Nb₂Fe₃Co (R3̄m)
functional: WC
magnetic moment: 0.41 μB/atom